Computed values

Formula & Space group & Case & Method & Maximum dynamically screened moment of a d shell in the paramagnetic state [Bohr magnetons] & Largest unscreened (instantaneous) d-shell local moment [Bohr magnetons] & Mass enhancement m*/m \\
\hline
HfTiNi$_{2}$Si$_{2}$ & Amm2, no. 38 & - & PBEsol+DMFT & 0.103 & 1.624 & 1.157 \\
LaNiAl & C2/m & - & PBEsol+DMFT & 0.029 & 0.990 & 1.091 \\
δ′-Ti$_{2}$N & - & uniaxial strain ∥ [001]: +2.4% & PBEsol+DMFT & 0.094 & 1.557 & 1.203 \\
Mo$_{2}$NbVSe$_{8}$ & Pmm2, no. 25 & - & PBEsol+DMFT & 0.420 & 1.859 & 1.241 \\